Simulation summary

Compound	Space group	Functional	K0 [GPa]	observed
silver	-	DFT-PBE	91	bulk modulus = 100.7 GPa (298 K, isothermal)
MoSeTe	P-6m2	rVV10	45	-